First-principles data

compound & system & theory & remark & vibrational frequency in the harmonic approximation [cm⁻¹] \\
\hline
Si(001)-(2×1):H surface & band of the bend of SiH bonded to B and two Si (mixed with the rock of BH2 bonded to two Si; the higher in wavenumber of 2 such; one mode per cell) at the reacting site after the step BH3(g) + H* → BH2* + H2(g) (at a surface Si atom), 2.4 nm² surface cell & PBEsol & the product may have lower forms & 592 \\